* orthorhombic V2MoO8 (#35): HSE06 calculated VBM–CBM gap 2.1 eV
* trigonal ordered Si0.5Ge0.5 (#164): GFN1-xTB (tight binding) lowest zone-centre optic mode frequency (negative when imaginary) 51.16 cm⁻¹
* triclinic Li4H16As3PC4O12 (#1): r²SCAN+D3(BJ) a-axis lattice constant 4.599 Å, unit cell dimension b 9.423 Å, cell parameter along the c axis 9.460 Å, ρ 2.200 g/cc, average nearest-neighbor distance ⟨dNN⟩ 1.309 Å, shortest Li–neighbor distance in the first coordination shell 1.881 Å
* monoclinic Zn3Hg3Se5Te (#12): PBEsol average DOS within approximately ±0.4 eV of the Fermi level 0.320 states/eV per atom